Calculated properties

1. monoclinic Ti2PbO6 (C2/m), hole carriers: r²SCAN + SOC (remark: The undoped crystal's own electrons and holes change the coefficient by 10 μV/K or more up to 10¹⁸ per cm³ at 900 K, and the second set's often at heavier doping and lower temperature too. Those values hang on the gap, and on giving electrons and holes the same relaxation time. r2SCAN usually makes a gap too narrow. HSE06 gives these bands a gap of 2.24 eV) Seebeck coefficient S at T = 900 K and doping concentration 1e+18 cm⁻³ 828 μV K⁻¹, Seebeck coefficient S at T = 900 K and doping concentration 1e+19 cm⁻³ 647 μV K⁻¹, Seebeck coefficient S at T = 900 K and doping concentration 1e+20 cm⁻³ 449 μV K⁻¹, Seebeck coefficient S at T = 900 K and doping concentration 1e+21 cm⁻³ 254 μV K⁻¹
2. AlTa3(PO4)6 (R3), electrons: r²SCAN + SOC (remark: The electrons are so heavy that they may hop rather than move in bands, which the calculation assumes) Seebeck coefficient S at T = 900 K and doping concentration 1e+18 cm⁻³ -789 μV K⁻¹, Seebeck coefficient S at T = 900 K and doping concentration 1e+19 cm⁻³ -591 μV K⁻¹, Seebeck coefficient S at T = 900 K and doping concentration 1e+20 cm⁻³ -392 μV K⁻¹, Seebeck coefficient S at T = 900 K and doping concentration 1e+21 cm⁻³ -192 μV K⁻¹